## gas-phase dissociation InF3(SMe2)⁺ (in loosely held pieces) → InF2(SMe2) + F⁺
ωB97M-V//ωB97X-D3(BJ) results
remark: not checked against measurements
dissociation energy at 0 K: 12.76 eV

## SnH3 + NCO⁺ product channel in the gas-phase dissociation of SnH3(NCO)⁺
ωB97M-V//ωB97X-D3(BJ) results
remark: not checked against measurements
dissociation energy at 0 K: 5.45 eV

## the gas-phase dissociation ZnCl2(AsH3)⁺ (in loosely held pieces) → ZnCl2⁺ + AsH3
ωB97M-V//ωB97X-D3(BJ) results
remark: not checked against measurements; DFT may falsely share the charge between the ion's pieces
dissociation energy at 0 K: 2.59 eV

## gas-phase dissociation SiH(OEt)3⁺ → SiH(OEt)2⁺ + OEt
ωB97M-V//ωB97X-D3(BJ) results
remark: not checked against measurements; a structure keeps a stray imaginary mode
dissociation energy at 0 K: 1.78 eV

## gas-phase dissociation HfCp2Br2⁺ → HfCp2Br⁺ + Br
ωB97M-V//ωB97X-D3(BJ) results
remark: not checked against measurements
dissociation energy at 0 K: 1.41 eV

## gas-phase dissociation SnMe3(SMe)⁻ → SnMe3⁻ + SMe
ωB97M-V//ωB97X-D3(BJ) results
remark: not checked against measurements; the ion is at best metastable
dissociation energy at 0 K: 1.39 eV

## gas-phase dissociation Mo(MeCp)(CO)2⁺ → Mo(MeCp)(CO) + CO⁺
ωB97M-V//ωB97X-D3(BJ) results
remark: not checked against measurements; a ground state's spin is unsure
dissociation energy at 0 K: 9.49 eV

## F atom loss from gas-phase SbOF2⁻ to give SbOF⁻
ωB97M-V//ωB97X-D3(BJ) results
remark: not checked against measurements
dissociation energy at 0 K: 5.21 eV

## fragmentation of gaseous CFCl2⁺ to CFCl⁺ and a neutral Cl atom
ωB97M-V//ωB97X-D3(BJ) results
remark: not checked against measurements
dissociation energy at 0 K: 4.51 eV

## gas-phase dissociation Hf(SMe)4⁺ → Hf(SMe)3⁺ (rearranged) + SMe
ωB97M-V//ωB97X-D3(BJ) results
remark: not checked against measurements
dissociation energy at 0 K: 1.90 eV

## gas-phase dissociation GeMe2(vinyl)⁺ → GeMe(vinyl) + CH3⁺
ωB97M-V//ωB97X-D3(BJ) results
remark: not checked against measurements
dissociation energy at 0 K: 5.50 eV

## the gas-phase dissociation SeMe(NHMe)⁺ → Se(NHMe) + CH3⁺
ωB97M-V//ωB97X-D3(BJ) results
remark: not checked against measurements
dissociation energy at 0 K: 4.48 eV

## the gas-phase dissociation SiFBr⁺ → SiF⁺ + Br
ωB97M-V//ωB97X-D3(BJ) results
remark: not checked against measurements
dissociation energy at 0 K: 1.21 eV

## gas-phase dissociation YCp⁺ → Y + Cp⁺
ωB97M-V//ωB97X-D3(BJ) results
remark: not checked against measurements; an atom's spin-orbit lowering may be too small
dissociation energy at 0 K: 6.82 eV

## gas-phase dissociation TaF4(OiPr)⁻ → TaF3(OiPr)⁻ + F
ωB97M-V//ωB97X-D3(BJ) results
remark: not checked against measurements
dissociation energy at 0 K: 5.39 eV

## fragmentation of gaseous Si(GeH3)F3⁺ to Si(GeH3)F2⁺ and a neutral F atom
ωB97M-V//ωB97X-D3(BJ) results
remark: not checked against measurements
dissociation energy at 0 K: 3.69 eV

## gas-phase dissociation IrCp(NMe3)⁺ (rearranged) → IrCp⁺ + NMe3
ωB97M-V//ωB97X-D3(BJ) results
remark: not checked against measurements
dissociation energy at 0 K: 2.90 eV

## gas-phase reaction SiHF2Cl⁻ → SiHF2 + Cl⁻
ωB97M-V//ωB97X-D3(BJ) results
remark: not checked against measurements; the ion is at best metastable
dissociation energy at 0 K: 1.29 eV

## gas-phase dissociation Zn(dmae)2⁻ → Zn(dmae) + dmae⁻, dmae: 2-dimethylaminoethoxo
ωB97M-V//ωB97X-D3(BJ) results
remark: not checked against measurements; the ion is at best metastable; a dipole-bound anion wouldn't show in this basis
dissociation energy at 0 K: 2.02 eV

## La(OH) + OH⁺ product channel in the gas-phase dissociation of La(OH)2⁺
ωB97M-V//ωB97X-D3(BJ) results
remark: not checked against measurements
dissociation energy at 0 K: 13.24 eV

## gas-phase dissociation Mn(O2CH)⁺ → Mn + O2CH⁺ (rearranged)
ωB97M-V//ωB97X-D3(BJ) results
remark: not checked against measurements
dissociation energy at 0 K: 3.86 eV

## C2F3 + CF3⁺ product channel in the gas-phase dissociation of C3F6⁺, parent molecule: hexafluoropropene
ωB97M-V//ωB97X-D3(BJ) results
remark: not checked against measurements
dissociation energy at 0 K: 3.40 eV

## gas-phase dissociation SiMe3(OiPr)⁺ → SiMe3 + OiPr⁺ (rearranged)
ωB97M-V//ωB97X-D3(BJ) results
remark: not checked against measurements
dissociation energy at 0 K: 1.64 eV

## gas-phase reaction Sb(CF3)3⁻ → Sb(CF3)2⁻ + CF3
ωB97M-V//ωB97X-D3(BJ) results
remark: not checked against measurements
dissociation energy at 0 K: 1.27 eV

## the gas-phase dissociation MoSCl4⁻ → MoCl4 + S⁻
ωB97M-V//ωB97X-D3(BJ) results
remark: not checked against measurements; unsure, as CCSD(T) disagrees
dissociation energy at 0 K: 4.60 eV

## the gas-phase dissociation CrOBr2⁻ → CrBr2 + O⁻
ωB97M-V//ωB97X-D3(BJ) results
remark: not checked against measurements; unsure, as CCSD(T) disagrees
dissociation energy at 0 K: 6.05 eV

## gas-phase dissociation HfMeCl3⁺ → HfMeCl2 + Cl⁺
ωB97M-V//ωB97X-D3(BJ) results
remark: not checked against measurements
dissociation energy at 0 K: 8.59 eV

## reaction BBrI2⁺(g, rearranged) → BI2(g) + Br⁺(g)
ωB97M-V//ωB97X-D3(BJ) results
remark: not checked against measurements
dissociation energy at 0 K: 6.57 eV

## gas-phase dissociation InMe(hfac)⁺ → In(hfac)⁺ + CH3, hfac: hexafluoroacetylacetonato
ωB97M-V//ωB97X-D3(BJ) results
remark: not checked against measurements
dissociation energy at 0 K: 2.93 eV

## gas-phase dissociation NHtBu⁺ (rearranged) → NtBu + H⁺, parent molecule: tert-butylaminyl radical
ωB97M-V//ωB97X-D3(BJ) results
remark: not checked against measurements
dissociation energy at 0 K: 12.18 eV

## the gas-phase dissociation ZnMe(NEtMe)⁻ → ZnMe + NEtMe⁻
ωB97M-V//ωB97X-D3(BJ) results
remark: not checked against measurements; the ion is at best metastable
dissociation energy at 0 K: 2.04 eV

## gas-phase dissociation GaCl2(NEtMe)⁻ → GaCl(NEtMe)⁻ + Cl
ωB97M-V//ωB97X-D3(BJ) results
remark: not checked against measurements
dissociation energy at 0 K: 3.14 eV